Computed values

Calculations on wurtzite aluminum monophosphide(101̄0) (13.4 Å thick layer) with GGA-PBEsol yield an ionization potential of 5.66 eV.